Computed values

r2SCAN meta-GGA predicts that monoclinic sodium plumbite in C2/c, no. 15 has an electron effective mass of 0.70 m0.

DFT (PBEsol) gives tetragonal Ti$_{2}$ZrSnO$_{8}$ in I$\bar{4}$, no. 82 an electron effective mass of 1.16 m0.